We ran r2SCAN on Ti2VS4 (C2/m, #12) and found that its average Bader charge of Ti is 1.68 e, its average Bader charge of V is 1.37 e and its average Bader charge of S is -1.18 e. When Sc4GeC2 (Cmcm, #63) is calculated with r2SCAN, the average Bader charge of Sc is 1.59 e, the average Bader charge of Ge is -1.91 e and the average Bader charge of C is -2.22 e.